Simulation summary

When methanethiol adsorbed on amorphous SiO2 with 4.1×10¹⁴ OH/cm² (1.45 nm² supercell) is calculated with r2SCAN+rVV10 (remark: not checked against measurements; one patch of a glass that a learned potential made; the slab has a lower form), the adsorption energy for molecular (undissociated) adsorption, negative if favorable is -0.67 eV.